DFT results

Task: estimate the HSE06 on r2SCAN+rVV10 geometries result for a vacuum-separated ZrO2 (001) slab containing 6 cation planes and constructed from the non-centrosymmetric orthorhombic structure (space group Pca2_1) (polar axis c, 1×2 cell, with 1 × (O²⁻ added on the positive face and O²⁻ taken off on the negative face) per 53 Å² cell) (remark: not checked against measurements; it may have no barrier to the lower form; only metastable).
Answer: surface formation energy (mean of both faces) 1.7 J/m^2, relative energy with the bulk monoclinic (P21/c) phase set to zero 537.4 meV per cation and vacuum-level shift on going from the negatively to the positively polarised face -0.53 eV

Q: What does LDA on r2SCAN+rVV10 geometries give for an M-phase (P21/c) Hf0.5Zr0.5O2 (011) film with 8 layers of metal ions and vacuum on both sides (Hf and Zr in alternate planes, with 1 × (3 O replaced by 2 N) on each face per 38 Å² cell) (remark: not checked against measurements)?
A: The surface formation energy (mean of both faces, relative to the crystal and free NH3 and H2O at 0 K) is 3.8 J/m^2, the energy with respect to the bulk monoclinic (P21/c) phase and isolated NH3 and H2O molecules at 0 K is 1108.4 meV per cation, the ΔE per 3 O → 2 N substitution (vs. bare film, NH3 in, H2O out, negative if favorable) is 4.744 eV and the absolute vacuum-level difference between the two surfaces is 0.04 eV.

Q: What does LDA on r2SCAN+rVV10 geometries give for an unsupported 6-cation-layer HfO2 (100) slab cleaved from the centrosymmetric orthorhombic Pbcn phase (indexed on a 4.9 × 5.7 × 5.2 Å cell, at -3% biaxial strain, bare) (remark: not checked against measurements; it may have no barrier to the lower form; only metastable)?
A: The surface formation energy (mean of both faces, relative to the equally strained crystal) is 2.3 J/m^2, the energy relative to the unstrained bulk monoclinic (P21/c) phase is 866.6 meV per cation and the absolute vacuum-level difference between the two surfaces is 0.25 eV.

Q: What does RPBE on rescaled PBEsol geometries give for the (465) surface of Pt (Fm-3m) (unreconstructed, vicinal to (111)) (remark: not checked against measurements)?
A: The surface formation energy is 1.4 J/m^2.
In the lab, Pt (Fm-3m) shows a mean surface energy of 2.28 J/m² (solid at melting point).